Calculated properties

DFT (PBEsol) run on diffusion of the interstitial H along the coincidence interface of Al-terminated θ-CuAl2(001) with Ta-terminated WC-type TaN(0001), coincidence-site match of 3:15 surface cells, θ = 15°, TaN strain 0.1%, -3.7% (remark: the same calculation in r2SCAN missed its lab check; an idealized interface) finished: energy change on moving the defect from bulk CuAl2 to the boundary (negative if energetically favourable) = -0.48 eV